DFT results

Formula  Symmetry  System  expt.  Theory  ε(0)
HgBe3S2Se2  Pmm2  +0.8% biaxial strain in the (001) plane  -  GGA-PBEsol  13
tetragonal potassium azide  I4/mcm, no. 140  -  static permittivity 6.9  GGA-PBEsol  6
orthorhombic MgAlInS4  P222, no. 16  -  -  GGA-PBEsol  8
tetragonal BaPb3O4  I4mm, no. 107  -  -  GGA-PBEsol  18